First-principles data

According to transition-state theory on HSE06-D3(BJ)//r²SCAN+rVV10, the etch step (*O)3SiF + CHF3(g) → (*O)2SiF2 + *OCHF2 (CHF3 breaking the Si-O back bond) on OH-functionalized amorphous SiO2 at 4.1 OH/nm² (Si site, starting coordination 1 F (1.58 Å) + 3 O (1.60, 1.61, 1.63 Å), rupture of the 1.63 Å bond, lateral cell area 1.45 nm²) (remark: r2SCAN+rVV10 missed its lab check on barriers; one patch of a glass that a learned potential made; one site of one small amorphous model; the reference surface relaxed to a lower form; the saddle may be that of another motion; the surface is metastable, as it has a lower form) has a log10 of the elementary-step rate per free surface site in s⁻¹ from the gas at p = 1 Torr and T = 25 °C of -36.1, a log10 of the elementary-step rate per free surface site in s⁻¹ from the gas at p = 1 Torr and T = 250 °C of -20.0, a log10 of the elementary-step rate per free surface site in s⁻¹ from the gas at p = 1 Torr and T = 600 °C of -11.1, a log10 k (k in s⁻¹, reaction from the adsorbed state, 25 °C) of -29.2, a log10 k (k in s⁻¹, reaction from the adsorbed state, 250 °C) of -11.6 and a log10 k (k in s⁻¹, reaction from the adsorbed state, 600 °C) of -2.1.
According to transition-state theory on HSE06-D3(BJ)//r²SCAN+rVV10, the reaction Si2H6(g) → Si2H5* + H* (dissociative adsorption) at two neighbouring rebonded atoms at a step's foot (bare Ge and bare Ge) on otherwise H-covered Si(001)-2×1 with rebonded SB steps (4.73 nm² cell) (remark: r2SCAN+rVV10 missed its lab check on barriers) has a common logarithm of the barrier-crossing frequency per free site, in s⁻¹, from the gas at 1 Torr and 600 °C of 4.6, a common logarithm of the barrier-crossing frequency per free site, in s⁻¹, from the gas at 1 Torr and 800 °C of 4.1, a common logarithm of the barrier-crossing frequency per free site, in s⁻¹, from the gas at 1 Torr and 1000 °C of 3.8, a log10 of the surface reaction rate constant in s⁻¹, starting from the adsorbed state, at 400 °C of 11.3, a log10 of the surface reaction rate constant in s⁻¹, starting from the adsorbed state, at 600 °C of 11.4 and a log10 of the surface reaction rate constant in s⁻¹, starting from the adsorbed state, at 800 °C of 11.5.
At the transition-state theory on r²SCAN+rVV10 level, the ligand transfer F* + Si(CH3)4 → CH3* + SiF(CH3)3, which hands CH3 to a top Zr atom (originally bonded to 5 F and 3 O) on F-terminated m-ZrO2(-111) (18.0 F nm⁻²) (1.33 nm² supercell) (remark: this method missed its lab check on barriers; a higher saddle may lie on the way; a lower path may exist; other bonds change too; the products lie above the transition state; the starting site has a lower form; the surface is metastable, as it has a lower form) shows a log10 of the gas-surface reaction rate per open site in s⁻¹ at 1 Torr and 150 °C, gas phase as the initial state of -14.6, a log10 of the gas-surface reaction rate per open site in s⁻¹ at 1 Torr and 250 °C, gas phase as the initial state of -11.7, a log10 of the gas-surface reaction rate per open site in s⁻¹ at 1 Torr and 350 °C, gas phase as the initial state of -9.7, a log10 of the surface reaction rate constant in s⁻¹ at 150 °C, from the adsorbed state of -8.1, a log10 of the surface reaction rate constant in s⁻¹ at 250 °C, from the adsorbed state of -4.5 and a log10 of the surface reaction rate constant in s⁻¹ at 350 °C, from the adsorbed state of -2.1.
At the transition-state theory on rev-vdW-DF2//r²SCAN+rVV10 level, the etch step (*N)2(*NH)Si(NH2) + H2O(g) → (*N)2(*NH)Si(OH) + NH3(g) (H2O replacing NH2) on β-Si3N4(0001) with 6.0 NH2 and 6.0 NH per nm² (1.50 nm² cell) (remark: r2SCAN+rVV10 missed its lab check on barriers) shows a log10 of the gas-surface reaction rate per open site in s⁻¹ at 1 Torr and 25 °C, gas phase as the initial state of -18.5, a log10 of the gas-surface reaction rate per open site in s⁻¹ at 1 Torr and 250 °C, gas phase as the initial state of -9.9, a log10 of the gas-surface reaction rate per open site in s⁻¹ at 1 Torr and 600 °C, gas phase as the initial state of -5.2, a log10 of the surface reaction rate constant in s⁻¹ at 25 °C, from the adsorbed state of -14.1, a log10 of the surface reaction rate constant in s⁻¹ at 250 °C, from the adsorbed state of -3.0 and a log10 of the surface reaction rate constant in s⁻¹ at 600 °C, from the adsorbed state of 2.8.
According to transition-state theory on r²SCAN+rVV10, the reaction Ga(CH3)3(g) → Ga(CH3)2* + CH3* (dissociative adsorption) at two atoms of one trimer (bare As and bare As) on clean (2×2)-reconstructed GaAs(111)B surface (1.66 nm² supercell) (remark: this method missed its lab check on barriers) has a common logarithm of the barrier-crossing frequency per free site, in s⁻¹, from the gas at 1 Torr and 400 °C of -6.7, a common logarithm of the barrier-crossing frequency per free site, in s⁻¹, from the gas at 1 Torr and 550 °C of -5.3, a common logarithm of the barrier-crossing frequency per free site, in s⁻¹, from the gas at 1 Torr and 700 °C of -4.4, a log10 of the surface reaction rate constant in s⁻¹, starting from the adsorbed state, at 400 °C of 1.8, a log10 of the surface reaction rate constant in s⁻¹, starting from the adsorbed state, at 550 °C of 3.8 and a log10 of the surface reaction rate constant in s⁻¹, starting from the adsorbed state, at 700 °C of 5.1.
According to transition-state theory on rev-vdW-DF2//r²SCAN+rVV10, the reaction SiH4(g) + Cl* → H* + SiH3Cl(g) (exchange with a surface group; the two bonds swap partners) at a surface Si atom on Cl-passivated Si(001)-(2×1) with +1.5% biaxial in-plane strain (2.44 nm² supercell) (remark: not checked against measurements) has a common logarithm of the barrier-crossing frequency per free site, in s⁻¹, from the gas at 1 Torr and 400 °C of -7.4, a common logarithm of the barrier-crossing frequency per free site, in s⁻¹, from the gas at 1 Torr and 600 °C of -4.9, a common logarithm of the barrier-crossing frequency per free site, in s⁻¹, from the gas at 1 Torr and 800 °C of -3.4 and a common logarithm of the barrier-crossing frequency per free site, in s⁻¹, from the gas at 1 Torr and 1000 °C of -2.3.
According to transition-state theory on r²SCAN+rVV10, the reaction GeH4(g) → GeH3* + H* (dissociative adsorption; GeH3 goes to the Ga atom and H to the Si atom) at the two atoms of one dimer (bare Si and bare Ga) on clean silicon (001) surface with a 2×1 reconstruction (2.36 nm² supercell) (remark: this method missed its lab check on barriers) has a common logarithm of the barrier-crossing frequency per free site, in s⁻¹, from the gas at 1 Torr and 400 °C of 2.7, a common logarithm of the barrier-crossing frequency per free site, in s⁻¹, from the gas at 1 Torr and 600 °C of 3.0, a common logarithm of the barrier-crossing frequency per free site, in s⁻¹, from the gas at 1 Torr and 800 °C of 3.3, a common logarithm of the barrier-crossing frequency per free site, in s⁻¹, from the gas at 1 Torr and 1000 °C of 3.5, a log10 of the surface reaction rate constant in s⁻¹, starting from the adsorbed state, at 400 °C of 9.4 and a log10 of the surface reaction rate constant in s⁻¹, starting from the adsorbed state, at 600 °C of 10.2.
According to transition-state theory on HSE06-D3(BJ)//r²SCAN+rVV10, the etch step NF3(g) → F (on 2 Hf) + NF2 (on 1 Hf) (NF3 breaking its N-F bond) on bare m-HfO2(001) surface (1.06 nm² supercell) (remark: not checked against measurements; the surface is metastable, as it has a lower form) has a log10 of the gas-surface reaction rate per open site in s⁻¹ at 1 Torr and 25 °C, gas phase as the initial state of -2.3, a log10 of the gas-surface reaction rate per open site in s⁻¹ at 1 Torr and 250 °C, gas phase as the initial state of -0.4, a log10 of the gas-surface reaction rate per open site in s⁻¹ at 1 Torr and 600 °C, gas phase as the initial state of 0.8, a log10 of the surface reaction rate constant in s⁻¹ at 25 °C, from the adsorbed state of 5.7 and a log10 of the surface reaction rate constant in s⁻¹ at 250 °C, from the adsorbed state of 8.8.
At the transition-state theory on HSE06-D3(BJ)//r²SCAN+rVV10 with a ωB97M-V cluster correction level, the etch step (*Ge)2(*GeH)GeH + NH3(g) → (*Ge)(*GeH)GeH(NH2) + *GeH (NH3 breaking the Ge-Ge back bond) on (2×1) Ge(100) with one hydrogen atom chemisorbed on each atom of the surface dimers (cell area 1.28 nm²) (remark: r2SCAN+rVV10 missed its lab check on barriers) shows a log10 of the elementary-step rate per free surface site in s⁻¹ from the gas at p = 1 Torr and T = 25 °C of -23.6, a log10 of the elementary-step rate per free surface site in s⁻¹ from the gas at p = 1 Torr and T = 250 °C of -12.4, a log10 of the elementary-step rate per free surface site in s⁻¹ from the gas at p = 1 Torr and T = 600 °C of -6.3, a log10 k (k in s⁻¹, reaction from the adsorbed state, 25 °C) of -18.9, a log10 k (k in s⁻¹, reaction from the adsorbed state, 250 °C) of -6.2 and a log10 k (k in s⁻¹, reaction from the adsorbed state, 600 °C) of 0.6.
At the transition-state theory on rev-vdW-DF2//r²SCAN+rVV10 level, the reaction SiH3CH3(g) → SiH2CH3* + H* (dissociative adsorption) at the two atoms of one dimer (bare Si and bare Si) on clean Si0.75Ge0.25(001)-(2×1) strained to Si (−1.0%) (2.36 nm² supercell) (remark: r2SCAN+rVV10 missed its lab check on barriers; one random arrangement of the alloy) shows a common logarithm of the barrier-crossing frequency per free site, in s⁻¹, from the gas at 1 Torr and 400 °C of 2.3, a common logarithm of the barrier-crossing frequency per free site, in s⁻¹, from the gas at 1 Torr and 600 °C of 2.2, a common logarithm of the barrier-crossing frequency per free site, in s⁻¹, from the gas at 1 Torr and 800 °C of 2.3, a common logarithm of the barrier-crossing frequency per free site, in s⁻¹, from the gas at 1 Torr and 1000 °C of 2.3, a log10 of the surface reaction rate constant in s⁻¹, starting from the adsorbed state, at 400 °C of 9.1 and a log10 of the surface reaction rate constant in s⁻¹, starting from the adsorbed state, at 600 °C of 9.9.
According to transition-state theory on RPBE//r²SCAN+rVV10, the reaction O-GaEt2* + H2O → O-GaEt(OH)* + C2H6 (co-reactant's ligand exchange; following O-H* + GaEt3 → O-GaEt2* + C2H6; the grafted Ga is bonded to two O of the surface) on amorphous InGaZnO4 with 6.9 OH per nm² (1.16 nm² cell) (remark: r2SCAN+rVV10 missed its lab check on barriers; a lower path may exist; one patch of a glass that a learned potential made) has a common logarithm of the barrier-crossing frequency per free site, in s⁻¹, from the gas at 1 Torr and 100 °C of -11.2, a common logarithm of the barrier-crossing frequency per free site, in s⁻¹, from the gas at 1 Torr and 200 °C of -8.5, a common logarithm of the barrier-crossing frequency per free site, in s⁻¹, from the gas at 1 Torr and 300 °C of -6.8 and a common logarithm of the barrier-crossing frequency per free site, in s⁻¹, from the gas at 1 Torr and 400 °C of -5.5.
According to transition-state theory on r²SCAN+rVV10, the etch step (*C)3SiF + H(g) → (*C)2SiHF + *C• (H• breaking the Si-C back bond, from the Si side) on fluorine-terminated 4H-SiC(0001) with one Si-F bond per top-layer Si atom (cell area 0.98 nm²) (remark: this method missed its lab check on barriers; a higher saddle may lie on the way; a lower path may exist; on the hexagonally stacked one of this polytype's two terraces; semilocal DFT tends to lower or remove radicals' barriers) has a log10 of the elementary-step rate per free surface site in s⁻¹ from the gas at p = 1 Torr and T = 25 °C of -11.9, a log10 of the elementary-step rate per free surface site in s⁻¹ from the gas at p = 1 Torr and T = 250 °C of -4.7 and a log10 of the elementary-step rate per free surface site in s⁻¹ from the gas at p = 1 Torr and T = 600 °C of -0.9.
According to transition-state theory on r²SCAN+rVV10, the reaction N-AlMe(OiPr)* + H → N-Al(OiPr)(CH2)* + H2 (hydrogen abstraction by a radical; following N-H* + AlMe2(OiPr) → N-AlMe(OiPr)* + CH4; the grafted Al is bonded to one N and one NH2 of the surface) on AlN(10-10), with one NH2 on each top Al and one H on each top N (0.93 nm² cell) (remark: not checked against measurements) has a common logarithm of the barrier-crossing frequency per free site, in s⁻¹, from the gas at 1 Torr and 100 °C of 5.5, a common logarithm of the barrier-crossing frequency per free site, in s⁻¹, from the gas at 1 Torr and 200 °C of 5.4, a common logarithm of the barrier-crossing frequency per free site, in s⁻¹, from the gas at 1 Torr and 300 °C of 5.4, a common logarithm of the barrier-crossing frequency per free site, in s⁻¹, from the gas at 1 Torr and 400 °C of 5.4, a log10 of the surface reaction rate constant in s⁻¹, starting from the adsorbed state, at 100 °C of 10.5 and a log10 of the surface reaction rate constant in s⁻¹, starting from the adsorbed state, at 200 °C of 11.0.
According to transition-state theory on HSE06-D3(BJ)//r²SCAN+rVV10, the reaction GeH4(g) → GeH3* + H* (dissociative adsorption) at the two atoms of one dimer (bare Si and bare Si) on clean Si(001)-(2×1) with one top-layer Sb neighbour that is not bonded to the reaction site, at the nearest like site (2.36 nm² supercell) (remark: r2SCAN+rVV10 missed its lab check on barriers) has a common logarithm of the barrier-crossing frequency per free site, in s⁻¹, from the gas at 1 Torr and 400 °C of 3.8, a common logarithm of the barrier-crossing frequency per free site, in s⁻¹, from the gas at 1 Torr and 600 °C of 3.6, a common logarithm of the barrier-crossing frequency per free site, in s⁻¹, from the gas at 1 Torr and 800 °C of 3.6, a common logarithm of the barrier-crossing frequency per free site, in s⁻¹, from the gas at 1 Torr and 1000 °C of 3.6, a log10 of the surface reaction rate constant in s⁻¹, starting from the adsorbed state, at 400 °C of 9.8 and a log10 of the surface reaction rate constant in s⁻¹, starting from the adsorbed state, at 600 °C of 10.3.
According to transition-state theory on r²SCAN+rVV10, the reaction N-TiCl3* + NH3 → N-TiCl2(NH2)* + HCl (co-reactant's ligand exchange; following N-H* + TiCl4 → N-TiCl3* + HCl; the grafted Ti is bonded to one N and two NH of the surface) on TiN(111), with a full layer of NH in the places of the next N (0.93 nm² cell) (remark: this method missed its lab check on barriers; a lower path may exist; the products lie above the transition state) has a common logarithm of the barrier-crossing frequency per free site, in s⁻¹, from the gas at 1 Torr and 100 °C of -8.3, a common logarithm of the barrier-crossing frequency per free site, in s⁻¹, from the gas at 1 Torr and 200 °C of -5.9, a common logarithm of the barrier-crossing frequency per free site, in s⁻¹, from the gas at 1 Torr and 300 °C of -4.3, a common logarithm of the barrier-crossing frequency per free site, in s⁻¹, from the gas at 1 Torr and 400 °C of -3.1, a log10 of the surface reaction rate constant in s⁻¹, starting from the adsorbed state, at 100 °C of -6.9 and a log10 of the surface reaction rate constant in s⁻¹, starting from the adsorbed state, at 200 °C of -2.7.